{"formula": "VScCl4", "sg": "P2/c, No. 13", "xc": "r²SCAN+U+rVV10", "density [g/cm³]": 2.93, "energy above competing phases [meV/atom]": 265, "states at Fermi level [per eV per atom]": 0.06}
{"formula": "Zn2MgGd", "sg": "Fm-3m, No. 225", "xc": "DFT-r2SCAN", "density [g/cm³]": 6.52, "energy above competing phases [meV/atom]": -35, "cohesive energy [eV/atom]": 2.51, "states at Fermi level [per eV per atom]": 0.33}